YbCuSb2 (P4/nmm), (100) facet, 12.9 Å thick layer; r2SCAN (remark: doubtful); average DOS within approximately ±0.2 eV of the Fermi level 1.352 states/eV per atom
MgPt2Ga (P6_3/mmc), (10-10) facet, 11.0 Å thick layer; HISS; average DOS within approximately ±0.2 eV of the Fermi level 0.305 states/eV per atom